{"formula": "Ca4CN4", "sg": "Pnma, #62", "xc": "HSE06 hybrid DFT", "enthalpy of formation [eV per atom]": -0.83}